First-principles data

crystal  symmetry  method  cohesive energy E_coh from diffusion quantum Monte Carlo [eV per atom]  experiment
BaCu2O4  Fmmm  diffusion Monte Carlo on cohesion (with LDA's fixed nodes)  3.84  -
HSSc  P-6m2  diffusion Monte Carlo on cohesion (with LDA's fixed nodes)  4.58  -
BaH2IN  Pnma  diffusion Monte Carlo on cohesion (with LDA's fixed nodes)  3.59  -
Ba2SiSe4  P21/m  diffusion Monte Carlo on cohesion (with LDA's fixed nodes)  4.46  -
aluminum nitride (AlN)  -  diffusion Monte Carlo on cohesion (with LDA's fixed nodes)  5.81  cohesive energy 266 kcal/mol (atomization energy per formula unit)
anti-Ruddlesden–Popper As2Ca4O  -  diffusion Monte Carlo on cohesion (with LDA's fixed nodes)  4.12  -
Ba2Ca2P2O  I4/mmm  diffusion Monte Carlo on cohesion (with LDA's fixed nodes)  4.33  -
CsK2P  Fm-3m  diffusion Monte Carlo on cohesion (with LDA's fixed nodes)  1.79  -
BeLiP  P4/nmm  diffusion Monte Carlo on cohesion (with LDA's fixed nodes)  3.41  -
1T-zirconium diselenide  P-3m1  diffusion Monte Carlo on cohesion (with LDA's fixed nodes)  5.29  cohesive energy 5.09 eV per atom (heats of formation)
cubic barium zirconate  Pm-3m  diffusion Monte Carlo on cohesion (with LDA's fixed nodes)  6.87  -
NaZr2(AsO4)3  R-3c  diffusion Monte Carlo on cohesion (with LDA's fixed nodes)  5.10  -
Na2O8P2Zr  P-3  diffusion Monte Carlo on cohesion (with LDA's fixed nodes)  5.60  -
normal spinel magnesium aluminate  -  diffusion Monte Carlo on cohesion (with LDA's fixed nodes)  6.08  cohesive energy 6.101 eV per atom
elpasolite Cs2LiYCl6  Fm-3m  diffusion Monte Carlo on cohesion (with LDA's fixed nodes)  4.07  -
Al3BC  P63/mmc  diffusion Monte Carlo on cohesion (with LDA's fixed nodes)  5.00  -
chalcopyrite BeP2Si  -  diffusion Monte Carlo on cohesion (with LDA's fixed nodes)  4.14  -
Ca2Mg2As2O  I4/mmm  diffusion Monte Carlo on cohesion (with LDA's fixed nodes)  3.84  -
Mg2O5Te  C2/c  diffusion Monte Carlo on cohesion (with LDA's fixed nodes)  4.40  -
CaO5Te2  P21/c  diffusion Monte Carlo on cohesion (with LDA's fixed nodes)  4.05  -
F6NS2Sb  C2/m  diffusion Monte Carlo on cohesion (with LDA's fixed nodes)  3.47  -
barium diselenide (BaSe2)  C2/c  diffusion Monte Carlo on cohesion (with LDA's fixed nodes)  4.00  -
AlMg3N3  P2/m  diffusion Monte Carlo on cohesion (with LDA's fixed nodes)  4.32  -
AlAs3Ca3  Pnma  diffusion Monte Carlo on cohesion (with LDA's fixed nodes)  3.63  -
CaBePH  P3m1  diffusion Monte Carlo on cohesion (with LDA's fixed nodes)  3.60  -
Na3LaI3Br3  R3  diffusion Monte Carlo on cohesion (with LDA's fixed nodes)  3.35  -
Be3P2  P42/nmc  diffusion Monte Carlo on cohesion (with LDA's fixed nodes)  3.69  -
anti-K2NiF4-type Ca4OSb2  -  diffusion Monte Carlo on cohesion (with LDA's fixed nodes)  3.98  -
RbSbO2  C2/c  diffusion Monte Carlo on cohesion (with LDA's fixed nodes)  3.92  -
antifluorite dicalcium silicide  -  diffusion Monte Carlo on cohesion (with LDA's fixed nodes)  3.22  -
Mg3NSb  Pm-3m  diffusion Monte Carlo on cohesion (with LDA's fixed nodes)  3.10  -
fluoroperovskite cesium calcium fluoride  -  diffusion Monte Carlo on cohesion (with LDA's fixed nodes)  4.81  -